Calculated properties

When O on N's site next to a vacancy of N in beta-Si3N4 (space group P63/m) (charge -1, spin 1/2, on the N site with 3 Si at a mean 1.73 Å and the N site with 3 Si at a mean 1.74 Å, about Cs symmetry, nucleus: Si with 2 N at 1.90 to 1.91 Å and 2 Si at 2.33 Å, with the most spin) is calculated with DD-PBE0 on HSE06 geometries (remark: the isotropic part lacks core polarization), the ²⁹Si isotropic hyperfine coupling constant is -251 MHz and the ²⁹Si dipolar hyperfine coupling T (A∥ = a_iso + 2T) is -70.2 MHz.